Ag2SrF4 in Cmmm / r2SCAN / per-atom electron population of the occupied Ag(4d) states 9.9 / band center ε_4d − E_VBM of occupied Ag states -1.21 eV / per-atom electron population of the occupied F(2p) states 5.7 / band center ε_2p − E_VBM of occupied F states -3.49 eV
Ta8Mo in I4/mmm / r2SCAN / DOS at E_F 1.11 per eV per atom
Rh5Sr2Si4 in Fmmm / r2SCAN / reflectance at 450 nm 42 % / reflectance at 550 nm 50 % / reflectance at 633 nm 51 % / reflectance at 650 nm 51 %
WTa3B4 in Pm / r2SCAN / total DOS at the Fermi energy calculated with SOC 0.25 per eV per atom / E_coh (SOC) 7.63 eV per atom
Cu2ZnF8 in P4/mcc / r2SCAN / electron effective mass 2.90 m_e
Cr2FeSe4 in C2/m / r2SCAN / B_0 65 GPa
Zn5Au3Ti in P6_3/mcm / r2SCAN / mean atoms-in-molecules (AIM) basin volume for Ti 11.2 Å³ / mean atoms-in-molecules (AIM) basin volume for Au 21.9 Å³ / mean atoms-in-molecules (AIM) basin volume for Zn 12.6 Å³
AlRh2Zr2 in Immm / r2SCAN / wavelength at the reflectance minimum 490 nm / minimum reflectance of the dip 42 %
Pt14CrTa in P4/mmm / r2SCAN / mean atoms-in-molecules (AIM) basin volume for Ta 11.2 Å³ / mean atoms-in-molecules (AIM) basin volume for Cr 9.3 Å³ / mean atoms-in-molecules (AIM) basin volume for Pt 16.0 Å³
NbKI6 in F-43m / r2SCAN+rVV10 / per-atom electron population of the occupied K(3p) states 6.0 / band center ε_3p − E_VBM of occupied K states -13.76 eV / per-atom electron population of the occupied Nb(4d) states 3.9 / per-atom electron population of the occupied I(5p) states 5.2 / band center ε_5p − E_VBM of occupied I states -1.82 eV
PdSc2O in C2/m / r2SCAN / unscreened free-carrier plasma energy ħω_p 2.81 eV / minimum unscreened plasma energy over polarizations 1.97 eV / energy of the lowest plasmon mode 10.04 eV / localized surface plasmon resonance quality factor −ε_1/ε_2 at 633 nm 0.19 / opaque-surface solar absorptance α_sol 51 % / visible light transmission (VLT) through a 10 nm film 48 %
VBiO4 in Pnna / r2SCAN / c-axis hole effective mass 1.4 m_e / m_h* (∥ a) 2.7 m_e / effective mass of holes in the b direction 2.7 m_e
Pt3Ir in P4/nmm / r2SCAN / per-atom electron population of the occupied Ir(5d) states 7.8 / centroid of the occupied Ir 5d PDOS (E_F = 0) -3.96 eV / per-atom electron population of the occupied Pt(5d) states 8.9 / centroid of the occupied Pt 5d PDOS (E_F = 0) -3.51 eV
C13H13AgN4O4S in P-1 / r2SCAN+rVV10 / energy spacing of the two uppermost valence bands 0.07 eV
ZrTl2Cl5F in I4mm / r2SCAN+rVV10 / per-atom electron population of the occupied Tl(6s) states 2.0 / band center ε_6s − E_VBM of occupied Tl states -2.70 eV / per-atom electron population of the occupied Tl(6p) states 0.5 / band center ε_6p − E_VBM of occupied Tl states -2.09 eV / per-atom electron population of the occupied Zr(4d) states 1.9 / band center ε_4d − E_VBM of occupied Zr states -2.90 eV
Al2Ir2MnTi2Mg in P-4m2 / r2SCAN / per-atom electron population of the occupied Al(3p) states 2.8 / centroid of the occupied Al 3p PDOS (E_F = 0) -3.61 eV